First-principles data

An aluminum-on-nickel substitution (AlNi) in UNi4Zn [F-43m] (1/16 substitution) was studied in r2SCAN, where its electronic density of states near the Fermi level (within about 0.4 eV) equals 1.223 states/eV per atom.
The (010) surface of ScAgTe2O8 [Cmmm] (10.7 Å film) was studied in r2SCAN, where its surface energy σ equals 0.31 J/m².
Within PET-OMat-S (machine-learned potential), Ti5Ru [P6_3/mmc] is found to have an elastic stiffness constant C44 of 45.01 GPa, a Poisson's ratio (Voigt–Reuss–Hill average) of 0.334, a longitudinal sound speed in the polycrystalline material of 5.785 km s⁻¹, a shear sound speed (polycrystalline) of 2.889 km s⁻¹ and a θD from the mean sound velocity of 377.4 K.
Within PBEsol, La2Fe2Al2C [C2/m] is found to have an electronic density of states near the Fermi level (within about 0.2 eV) of 0.735 states/eV per atom, a G_VRH of 32.51 GPa, a Young's modulus (Voigt–Reuss–Hill average) of 85.35 GPa, a Poisson's ratio (Voigt–Reuss–Hill average) of 0.313, a longitudinal sound speed in the polycrystalline material of 4.471 km s⁻¹ and a shear sound speed (polycrystalline) of 2.335 km s⁻¹.